First-principles data

Calculations on the neutral point defect V_La in La3MgO (Pm-3m, cubic) (40-atom supercell, elemental reference states) with vdW-DF2 (remark: doubtful: it includes the strain energy of another functional's geometry) yield a formation energy of 0.98 eV.